trigonal ordered Sn0.5Ge0.4375Si0.0625 in P3m1, neutral native Sn interstitial, 48 atoms per supercell / LDA / electronic density of states near the Fermi level (within about 0.4 eV) 0.180 states/eV per atom
hexagonal CuAgO2 in P63/mmc, neutral Ag vacancy, 32 atoms per supercell / vdW-DF-cx / electronic density of states near the Fermi level (within about 0.4 eV) 0.894 states/eV per atom / net spin magnetic moment per cell 0.032 μ_B / largest atomic spin magnetic moment 0.004 μ_B